DFT results

the reaction Ru(chd)(CO)3* → Ru(cyclo[CH2CHCHCHCHCH])(CO)3* + H* on Ru(10-15) precovered with 5.9 NH per nm², 1.69 nm² cell, chd: 1,3-cyclohexadiene | harmonic transition-state theory on optB88-vdW//rev-vdW-DF2 (remark: the same calculation in rev-vdW-DF2 missed its lab check on clean surfaces' barriers; the layer rearranges into a higher form than its reference, and a lower one may exist; an adsorbed state may be short-lived; the search may have missed a lower arrangement of the layer; DFT didn't follow the whole path; may be too fast, as any rise to the separated fragments isn't counted) | log10 of the forward rate constant in s⁻¹ at 200 °C 0.4 | log10 of the forward rate constant in s⁻¹ at 300 °C 2.6 | log10 of the forward rate constant in s⁻¹ at 400 °C 4.2